Simulation summary

| Compound | Space group | Theory | Reflectivity at 450 nm [%] | Reflectivity at 550 nm [%] | Reflectivity at 633 nm [%] | Reflectivity at 650 nm [%] |
|---|---|---|---|---|---|---|
| monoclinic Ag4In2Al | #8 | DFT (r2SCAN) | 79 | 77 | 77 | 77 |
| NbZn3Ga3 | R-3m | DFT (r2SCAN) | 46 | 44 | 37 | 37 |
| LaRu2Ge2 | I4/mmm | DFT (r2SCAN) | 42 | 44 | 49 | 49 |
| RhRuSe4 | P21/c | DFT (r2SCAN) | 49 | 47 | 46 | 45 |
| monoclinic La2Ni3Si2 | #12 | DFT (r2SCAN) | 52 | 53 | 54 | 55 |
| cubic GdRh2 | #227 | DFT (r2SCAN) | 61 | 61 | 71 | 71 |
| rhombohedral Zr2WAl3 | #166 | DFT (r2SCAN) | 49 | 48 | 53 | 53 |
| Sc2TiPtN | P4/mmm | DFT (r2SCAN) | 41 | 47 | 43 | 42 |